According to MACE-MPA-0 (machine-learned potential), a neutral Li interstitial in MgCdZn2O4 in Pm (32-atom cell, from the pure elements) has a formation enthalpy of -0.5 eV.
According to PET-OMAD-S (machine-learned potential), Ga₂AlSc₃N₆ in No. 12 has a transverse wave speed cT in a polycrystalline solid of 4.707 km/s and a Debye temperature ΘD from the average sound velocity of 722.4 K.
According to PBE, the (110) surface plane of InSb (9.4 Å thick film) has an E_surf of 0.3 J/m^2.
At the PBE+D4 level, the (11-20) surface plane of GaAlAsBi in No. 160 (12.6 Å thick film) shows an ionisation energy of 4.4 eV.
At the PBEsol level, Si₃Ge₂Sn in No. 156 shows a Debye temperature ΘD from the average sound velocity of 391.8 K.
At the vdW-DF-cx level, tin-site tantalum (TaSn) in vacancy-ordered double perovskite SnCs₂I₆ (substituted fraction x = 1/4) shows a calculated energy gap between occupied and unoccupied states of 0.000 eV.
According to SevenNet-l3i5 (machine-learned potential), the (001) surface plane of MoW₂Si₆ in No. 21 (13.3 Å thick film) has an E_surf of 1.4 J/m^2.
According to r2SCAN, the (110) surface plane of B2 ZnTm (4.9 Å thick film) has a magnetic moment per atom of 0.6 μB/atom.
At the PBE level, the (100) surface plane of LaSbTe in No. 129 (8.8 Å thick film) shows an ionisation energy of 4.4 eV.
At the PBE level, Hf2TiSiO8 in Pm (remark: doubtful: it includes the strain energy of another functional's geometry) shows a formation energy per atom of -3.0 eV per atom.
At the LDA level, a neutral vacancy on the strontium sublattice (VSr) (site 1 of 2) in ordered Sr₀.₆Ca₀.₄O in No. 12 (supercell size: 30 atoms) shows an average outward breathing displacement of the defect's nearest neighbours of 0.196 Å and a displacement d_max of the most displaced host atom of 0.236 Å.
At the PBE+D3 level, the (110) surface plane of rock salt BaTe (12.5 Å thick film) shows an electron affinity of 2.1 eV. Measurements on BaTe (cubic, Fm-3m) find an electron affinity of 1.43 eV (298 K).
At the r2SCAN+D3(BJ) level, a free-standing 2D crystal of Sn₂ZrS₆ in No. 12 (N = 2 layers) shows a calculated min. direct gap of 1.675 eV.
According to r2SCAN, aluminum-site lead (PbAl) in P-AlTi₃C (with 25% lead) has a lattice parameter a of 4.194 Å, an average distance from the dopant site to its 12 nearest neighbors of 3.004 Å and a lattice volume change on a per-atom basis of 1.662 %.
According to PBE, a neutral vacancy on the phosphorus sublattice (VP) (site 3 of 6) in Ga₅InP₆ in No. 1 (24-atom cell, chemical potentials of the pure elements) has a formation enthalpy of 2.9 eV.
According to LDA, antimony-site silicon (SiSb) (site 3 of 4) in a sheet of ordered Sn₀.₅Ge₀.₅Sb₂Se₄ (with 12.5% silicon) has a calculated energy gap between occupied and unoccupied states of 0.000 eV.